DFT results

(2×1)-reconstructed Si(100) surface with each dimer bearing one H and one OH, the latter always on the same side of the row, and then 3.4 × 10¹⁴ cm⁻² of Cl put in place of OH, recoil ejection of Cl from the surface, kick along the outward normal to the Cl atom, which has 1 Cl-Si bond to the surface and is outermost, 1.18 nm² cell at 0 K, one trajectory after a recoil of 5.035 eV
functional: r²SCAN molecular dynamics
change in potential energy ΔU at t = 10.18 fs: 0.92 eV
change in potential energy ΔU at t = 22.53 fs: 2.10 eV
change in potential energy ΔU at t = 37.93 fs: 3.12 eV
change in potential energy ΔU at t = 55.53 fs: 3.82 eV
change in potential energy ΔU at t = 79.73 fs: 4.13 eV
change in potential energy ΔU at t = 108.33 fs: 4.20 eV

clean W(100), one impact of a neutral 8 eV He atom, incident along the normal, on a line that passes 1.21 Å from W at the top and 1.58 Å from W at the top, slab at 0 K, depths below the host's highest atom, negative above it
functional: r²SCAN molecular dynamics
remark: one trajectory, not a mean
change in potential energy ΔU at t = 0.7 fs: 0.05 eV
change in potential energy ΔU at t = 4 fs: 0.19 eV
change in potential energy ΔU at t = 7.4 fs: 0.55 eV
change in potential energy ΔU at t = 10.9 fs: 1.62 eV
change in potential energy ΔU at t = 16.1 fs: 5.86 eV
change in potential energy ΔU at t = 20.4 fs: 7.25 eV